Crystal; Symmetry; Method; Result
orthorhombic Mg₃NiIr₂ intermetallic; Cmmm, No. 65; r²SCAN; "Bader volume averaged over Mg sites 5.0 Å3; Bader volume averaged over Ni sites 18.9 Å3; Bader volume averaged over Ir sites 26.5 Å3"
rhombohedral NaTl(BH₄)₂; R3̄m, No. 166; r²SCAN; "electron DOS mass mde 1.7 m_0; electron effective density of states (Nc) at room temperature 5.4e+19 per cm³; energy separation between the two lowest conduction bands 1.18 eV; hole effective mass 0.91 m_0; hole density-of-states effective mass 0.89 m_0; valence band effective density of states Nv at room temperature 2.1e+19 per cm³"